First-principles data

ωB97X-D3(BJ) run on the gas-phase reaction CoCp(CO)2 + Si(OCH3)(OSiH3)3 → Co(CH3O)(CO)2 + Si(OSiH3)3(cyclo[CHCHCHCHCH]), second reactant: a molecular model of a methoxy group; surface modeled: silica finished: Co-C distance (reacting bond in the first reactant) = 2.06 Å, Co-C Mayer bond order (reacting bond in the first reactant) = 2.08, Hirshfeld charge on the Co in the first reactant = 0.00 e, Si-O distance (reacting bond in the second reactant) = 1.62 Å, Si-O Mayer bond order (reacting bond in the second reactant) = 1.24, Hirshfeld charge on the Si at the reaction site in the second reactant = 0.6 e